crystal & case & theory & remark & Sc d second-lowest conduction-band level, mean energy relative to the valence band maximum [eV] & lower band edge of the next-to-lowest Sc d level inside the conduction band, above E$_{V}$ [eV] & E$_{top}$(second-lowest Sc d level, in CB) − E$_{VBM}$ [eV] & occupation of the second-lowest conduction-band Sc d level [%] & Sc projection of the second-lowest Sc d-like band in the CB [%] \\
\hline
InP (F-43m) with a substitutional scandium concentration of 1.2×10²¹ cm⁻³ (6.25% of the indium sublattice) & regular array of uncharged dopant atoms, r2SCAN+rVV10-optimized cell of the undoped host, spin-orbit effects omitted & r2SCAN & not checked against measurements & 3.90 & 3.68 & 4.07 & 0.0 & 31 \\